The reaction Si-H* + SiH2(NEt2)2 → Si-SiH2(NEt2)* + HNEt2 (ligand exchange on a hydrogen-ended surface) on Si0.5Ge0.5(100)-(2×1), with one H on each dimer atom (1.22 nm² cell) was studied in HSE06-D3(BJ)//r2SCAN+rVV10 (remark: not checked against measurements; a higher saddle may lie on the way; a lower path may exist; one random arrangement of the alloy; the saddle covers only part of the step), where its activation barrier (from the adsorbed state) equals 0.92 eV, its transition-state energy (relative to the separated reactants) equals 0.10 eV and its overall barrier (largest rise from any state to a later one, desorption included) equals 0.92 eV.
An O atom (bonded to 3 In and 1 Zn at 1.97 to 2.34 Å) in amorphous In-Ga-Zn oxide (In:Ga:Zn = 10:1:1) (defect-free, quenched sample 6) was studied in r2SCAN (remark: such values missed their lab check; a learned potential made the glass; the sign means little, as η is near 1), where its quadrupole coupling C_Q of ¹⁷O equals -1.74 MHz and its field-gradient asymmetry η equals 0.94.